DFT results

| Crystal | Symmetry | Case | Method | Density of states within about 0.2 eV of the Fermi level [states/eV per atom] | Mean Fermi velocity [10⁵ m/s] |
|---|---|---|---|---|---|
| intermetallic TaZnIn₂ | P4/mmm, tetragonal | - | r²SCAN | 0.603 | 5.292 |
| intermetallic TaHg₃ | P-6m2, hexagonal | on the lattice of TaAu3 | TM | 0.487 | 5.295 |